{"formula": "SnTiS₄", "sg": "P2/m, no. 10", "case": "free-standing 2D crystal, 1-layer slab", "xc": "rVV10", "remark": "doubtful: it includes the strain energy of another functional's geometry", "formation enthalpy [eV per atom]": -0.8}
{"formula": "NbTaNa₂O₆", "sg": "C2, no. 5", "xc": "MACE-MPA-0 (machine-learned potential)", "formation enthalpy [eV per atom]": -2.6}
{"formula": "L11 CuPt", "xc": "PET-OMat-S (machine-learned potential)", "formation enthalpy [eV per atom]": -0.2}
{"formula": "Al₄GaN₅", "sg": "Imm2, no. 44", "xc": "PBEsol", "formation enthalpy [eV per atom]": -1.3}
{"formula": "Sn₃AlZr₅", "sg": "P6₃/mcm, no. 193", "xc": "MS2", "remark": "doubtful: it includes the strain energy of another functional's geometry", "formation enthalpy [eV per atom]": -0.7}
{"formula": "HgAg₂SiTe₄", "sg": "I4̄2m, no. 121", "xc": "PBEsol", "formation enthalpy [eV per atom]": -0.1}
{"formula": "TiGeSi", "sg": "C2/c, no. 15", "xc": "revPBE", "remark": "doubtful: it includes the strain energy of another functional's geometry", "formation enthalpy [eV per atom]": -0.4}
{"formula": "Lu₄O₃S₃", "sg": "Pm, no. 6", "xc": "RPBE", "remark": "doubtful: it includes the strain energy of another functional's geometry", "formation enthalpy [eV per atom]": -2.6}
{"formula": "berlinite AlPO4", "sg": "P3121", "xc": "r²SCAN", "remark": "doubtful: it includes the strain energy of another functional's geometry", "formation enthalpy [eV per atom]": -2.9, "lab value": "formation enthalpy = -1734 kJ/mol (hexagonal, 298.15 K)"}
{"formula": "GaTl₂InSe₄", "sg": "P2/m, no. 10", "xc": "MACE-MPA-0 (machine-learned potential)", "formation enthalpy [eV per atom]": -0.5}
{"formula": "BiSbTe₃", "sg": "P2/m, no. 10", "case": "free-standing 2D crystal, 1-layer slab", "xc": "r2SCAN+D3(BJ)", "formation enthalpy [eV per atom]": -0.1}
{"formula": "dicobalt carbide", "sg": "Pnnm, no. 58", "xc": "PBE", "remark": "doubtful: it includes the strain energy of another functional's geometry", "formation enthalpy [eV per atom]": 0.1, "lab value": "formation enthalpy = 16.8 kJ/mol, or 0.058 eV/atom (298 K)"}
{"formula": "Al2AsBi", "sg": "R3m", "xc": "LDA", "formation enthalpy [eV per atom]": -0.1}
{"formula": "pyrite-type palladium diarsenide", "xc": "PET-MAD-S 1.6 (machine-learned potential)", "formation enthalpy [eV per atom]": -0.3}
{"formula": "Ga2Al2P3N", "sg": "Fmm2", "xc": "PET-OMat-S (machine-learned potential)", "formation enthalpy [eV per atom]": -0.5}
{"formula": "AlGa", "sg": "Pm, no. 6", "xc": "r²SCAN", "formation enthalpy [eV per atom]": 0.1}